Formula	Symmetry	Functional	net spin moment [μ_B/atom]
AuCu2TaTe4	P-42m	r²SCANh	0.0
CsRuTa2Te3	P21/m	vdW-DF3-opt2	0.0
N2WZn	P63mc	HSE06	0.0
AgAsSr	P63/mmc	rev-vdW-DF2	0.0
Sc2ZrN3	Immm	r2SCAN	0.0
AsCdSb	I212121	r²SCANh	0.0
AlO5SbSi	C2/c	HSE06+D3	0.0
ordered Cd0.2Zn0.8S	R3m	r2SCAN	0.0
ganomalite-type Ca2O11Pb3Si3	-	r2SCAN	0.0
LiNbO2	R3m	r²SCAN+rVV10	0.0
C4MoTi3	Cmmm	r2SCAN	0.0
N3Ti4	C2/m	r2SCAN	0.0